* Ti10Ga3As3 (P-62m, #189): DFT-r2SCAN elastic shear modulus 82 GPa, Young's modulus E 206 GPa
* Zn2Fe3CrO8 (R-3m), (01-15) surface: r²SCAN+U surface energy γ 1.53 J m⁻²
* Zn3BeS4 (R3m, #160): DFT-r2SCAN calculated density 3.78 g/cc, E_hull (compound itself excluded from the hull) 37 meV per atom, energy of cohesion 3.51 eV/atom
* BaYAgTe3 (Cmcm): an optimally tuned hybrid (PBE-based) tuned amount of Fock exchange in the short range 35.4 %, quadratic spread of the Wannier function used to tune the functional 3.20 Å²
* SnSiTe3 (P-31m, #162): r²SCAN+rVV10 V/N 31.5 Å^3/atom
* Ba2Pd12As7 (P-3): DFT-r2SCAN calculated density 9.11 g/cc, E_hull (compound itself excluded from the hull) 35 meV per atom, energy of cohesion 4.09 eV/atom, DOS(EF) 0.58 per eV per atom
* NbMo (Cmmm, #65): DFT-r2SCAN V/N 16.7 Å^3/atom
* NaCrF4 (P2_1/c, #14): r²SCAN+U bulk modulus K 50 GPa
* stannite Cu2CdSiTe4 (I-42m, #121): r²SCANh computed smallest valence-to-conduction band separation at the same k-point 1.32 eV, computed energy gap including spin-orbit interaction 1.13 eV, calculated density 5.78 g/cc, E_hull (compound itself excluded from the hull) -4 meV per atom; vs measured: density 5.8811 g/cm³ (tetragonal, calculated from X-ray cell)
* Y3Se2 (R-3m, #166): r²SCAN+rVV10 bulk modulus K 69 GPa
* Hf2ZrO (Cc, #9): linear response in r²SCAN λep 0.20
* AgAlTe2 (I-42d): Boltzmann equation in r²SCAN+rVV10 off-diagonal share of the lattice thermal conductivity at 300 K from r2SCAN Boltzmann transport 5.56 %, κL,max/κL,min at 300 K (r2SCAN, BTE) 1.10, minimum over directions of the lattice thermal conductivity κl at 300 K from r2SCAN Boltzmann transport 1.44 W m-1 K-1, average relative linewidth ⟨Γ/ω⟩ at 300 K from the r2SCAN phonon Boltzmann equation 2.72 %, average lattice thermal conductivity at 300 K (r2SCAN+rVV10) 1.53 W m-1 K-1
* Ca2TiO4 (P4_122, #91): r²SCANh computed smallest valence-to-conduction band separation at the same k-point 4.64 eV, calculated density 3.39 g/cc, E_hull (compound itself excluded from the hull) 59 meV per atom
* gallium(II) sulfide (R3m, #160): r²SCAN+D4 lattice thermal conductivity along the most conductive direction at 300 K (BTE, r2SCAN) 40.68 W m-1 K-1
* La4GeAsTe2 (R-3m, #166): DFT-r2SCAN magnetic moment per atom 0.00 μ_B/atom
* HfTaN (P3m1): DFT-r2SCAN V/N 14.3 Å^3/atom